Calculated properties

Crystal, Space group, Case, Method, Remark, Result
monoclinic ZrO₂, -, "vacancy on the O sublattice (V_O), on the O site with 3 Zr neighbours at a mean 2.09 Å, net spin 0 μB at charge +2 and 1 μB at charge +1", HSE06, the host also self-traps holes; such values missed their lab check, emission linewidth at 0 K for hole capture by the +1 charge state 0.54 eV
AlN, -, "vacancy on the N sublattice (V_N), net spin 0 μB at charge +3 and 1 μB at charge +2", DD-r²SCAN, such values missed their lab check, emission FWHM at 0 K for electron capture in charge state +3 0.59 eV
Si, -, "C-vacancy complex (C_Si–V_Si), net spin 0 μB at charge 0 and 1 μB at charge -1", HISS, the spin is unsure; may be a broken-symmetry spin state; such values missed their lab check, emission FWHM at 0 K for electron capture in charge state 0 0.18 eV; emission linewidth at 0 K for hole capture by the -1 charge state 0.18 eV
α-quartz SiO₂, #154, "Ir at the Si position (Ir_Si), net spin 3 μB at charge 0 and 2 μB at charge -1, in a metastable form at charge -1", HISS, such values missed their lab check, emission FWHM at 0 K for electron capture in charge state 0 0.55 eV; emission linewidth at 0 K for hole capture by the -1 charge state 0.57 eV
GaAs, -, "Pt at the Ga position (Pt_Ga), net spin 2 μB at charge +1 and 3 μB at charge 0", r2SCAN, the spin is unsure; such values missed their lab check, emission FWHM at 0 K for electron capture in charge state +1 0.09 eV
4H-SiC, #186, "pair made of As at the Si position and a vacancy on the C sublattice (As_Si–V_C), on the hexagonal site of Si and the quasi-cubic site of C, net spin 0 μB at charge +3 and 1 μB at charge +2", HISS, the pair isn't bound at some charges; such values missed their lab check, emission FWHM at 0 K for electron capture in charge state +3 0.37 eV; emission linewidth at 0 K for hole capture by the +2 charge state 0.39 eV
baddeleyite-type HfO₂, -, "vacancy on the O sublattice (V_O), on the O site with 4 Hf neighbours at a mean 2.20 Å, net spin 1 μB at charge -1 and 2 μB at charge -2", HISS, the spin is unsure; the host also self-traps holes; such values missed their lab check, emission linewidth at 0 K for hole capture by the -2 charge state 0.45 eV
cubic diamond (C), -, "substitutional Ru (Ru_C), net spin 0 μB at charge 0 and 1 μB at charge -1", DD-r²SCAN, such values missed their lab check, emission linewidth at 0 K for hole capture by the -1 charge state 0.27 eV